Task: estimate the DFT-LDA result for wurtzite-structure GaN containing 12.5 at.% calcium and 12.5 at.% zirconium relative to total cations (zero external stress, random alloy modelled by one Ga36Ca6Zr6N48 SQS) (remark: not checked against measurements).
Answer: lattice parameter a 3.287 angstrom and unit-cell edge c 5.202 angstrom

Task: estimate the HSE06 on r²SCAN geometries result for an O atom (bonded to 2 Ga and 1 Zn; 2.82 Å from the defect) at an O vacancy holding one H (charge -1; as H on metal; the missing O was bonded to 3 In and 1 Ga; nearest metals In at 2.2 Å, In at 2.2 Å, Ga at 2.6 Å, In at 2.9 Å and In at 3.0 Å) in amorphous 4:1:1 indium-gallium-zinc oxide (remark: such values missed their lab check; a learned potential made the glass; metals trap two of the electrons, and in HSE06 such forms are almost never as stable as charge +1; includes a lasting rearrangement of the glass).
Answer: ¹⁷O quadrupolar coupling constant C_Q 4.16 MHz